Calculated properties

With HSE06 hybrid DFT, we obtain for HfIn2 (P4/mmm) (remark: without LO-TO splitting) a highest Γ-point phonon frequency of 154 1/cm.
Calculations on Ba2TlVO6 (Fm-3m) with HSE06 hybrid DFT (remark: without LO-TO splitting) yield a highest Γ-point phonon frequency of 775 1/cm.
Calculations on Ga2AlPSb2 (P3m1) (+1% biaxial strain in the (10-10) plane) with DFT (PBEsol) (remark: without LO-TO splitting) yield a highest Γ-point phonon frequency of 337 1/cm.
With PET-OMAD-S (machine-learned potential), we obtain for MnP-type WP (ε$_{biax}$ = +4.5% in the (001) plane, all other strains zero) (remark: without LO-TO splitting) a highest Γ-point phonon frequency of 370 1/cm.
Calculations on A15 Cr$_{3}$Si ((110) plane strained biaxially by -3.6%) with DFT (PBEsol) (remark: without LO-TO splitting) yield a highest Γ-point phonon frequency of 487 1/cm.
With r2SCAN meta-GGA, we obtain for ordered Ba$_{0.5}$Sr$_{0.5}$S$_{0.5}$Te$_{0.5}$ (R3m, #160) (remark: without LO-TO splitting) a highest Γ-point phonon frequency of 182 1/cm.
Calculations on WC-type ZrS ((10$\bar{1}$0) plane strained biaxially by -2%) with HSE06 hybrid DFT (remark: without LO-TO splitting) yield a highest Γ-point phonon frequency of 353 1/cm.
With HSE06 hybrid DFT, we obtain for Pb$_{6}$S$_{3}$SeTe$_{2}$ (C2/m, #12) (under +1.8% shear between [010] and [100]) (remark: without LO-TO splitting) a highest Γ-point phonon frequency of 188 1/cm.
With HSE06 hybrid DFT, we obtain for LaPdAs (P63/mmc) (remark: without LO-TO splitting) a highest Γ-point phonon frequency of 205 1/cm.
Calculations on ordered Na$_{1.5}$Li$_{0.5}$Te (P$\bar{4}$m2, #115) with SevenNet-l3i5+D3(BJ) (machine-learned potential) (remark: without LO-TO splitting) yield a highest Γ-point phonon frequency of 249 1/cm.
With Stillinger-Weber (force field), we obtain for ordered Hg$_{0.75}$Zn$_{0.25}$S$_{0.75}$Te$_{0.25}$ (Pm, #6) (remark: without LO-TO splitting) a highest Γ-point phonon frequency of 414 1/cm.
With DFT-LDA, we obtain for Hf$_{4}$PbGe (I422, #97) (remark: without LO-TO splitting) a highest Γ-point phonon frequency of 261 1/cm.
Calculations on Rh$_{5}$Ni (P4/mmm, #123) (+1% strain applied along the [001] axis) with MACE-MPA-0 (machine-learned potential) (remark: without LO-TO splitting) yield a highest Γ-point phonon frequency of 218 1/cm.
With GFN1-xTB (tight binding), we obtain for ordered Ga$_{0.75}$Al$_{0.25}$N (I$\bar{4}$2m, #121) (-4.5% strain applied along the [001] axis) (remark: without LO-TO splitting) a highest Γ-point phonon frequency of 521 1/cm.
With HSE06 hybrid DFT, we obtain for TiW$_{2}$C$_{2}$ (Immm, #71) (at the lattice parameters of TiNb$_{2}$C$_{2}$) (remark: without LO-TO splitting) a highest Γ-point phonon frequency of 672 1/cm.
With rVV10, we obtain for CoC$_{2}$N$_{2}$S$_{2}$ (C2/m, #12) (remark: doubtful; without LO-TO splitting) a highest Γ-point phonon frequency of 2112 1/cm.